Computed values

Crystal, Functional, Remark, Electronic contribution to the reaction energy [eV], "Free energy of reaction, ΔGr, at 200 °C and a partial pressure of 1 bar for each gas [eV]", "Free energy of reaction, ΔGr, at 300 °C and a partial pressure of 1 bar for each gas [eV]", "Free energy of reaction, ΔGr, at 400 °C and a partial pressure of 1 bar for each gas [eV]"
reaction Mo((CH3)3CN)2Cl2(g) + 2/3 NH3(g) → Mo(s) + 2 CH3C(CH2)CH3(g) + H2(g) + 4/3 N2(g) + 2 HCl(g), optB88-vdW//rev-vdW-DF2, "this method missed its lab check, putting depositions too far uphill", 3.62, -0.21, -0.88, -1.55